SiO₂(101) (α-cristobalite, 4.9 single silanols/nm²), band of the O-H stretch of OH bonded to Si (2 modes per cell) at the reacting site before the step O-H* + SiMe2(NMe2)2 → O-SiMe(NMe2)2* + CH4, lateral cell size 1.6 nm²
functional: PBEsol
remark: not checked against measurements
surface-normal component of the infrared intensity per cell: 2.9 km/mol